Computed values

Y₄N₃ (space group No. 166), non-spin-polarized | r2SCAN+D4 | volume 17.3 Å³/atom
Pr3CBr5 (space group P-1) | r2SCAN+rVV10 | volume 30.9 Å³/atom